Computed values

r2SCAN+rVV10 predicts that monoclinic BS₂ (boron disulfide) [P2₁/c] has an electron effective mass me* along the b direction of 0.72 m₀, a mn* at 8° to the bc-plane normal of 2.0 m₀ and an electron mass 8° off the c-axis of 3.5 m₀.
r2SCAN predicts that orthorhombic BaPtO₂ [Cmcm] has an effective electron mass in the c direction of 0.32 m₀, an electron effective mass along a of 0.65 m₀ and an electron effective mass me* along the b direction of 1.8 m₀.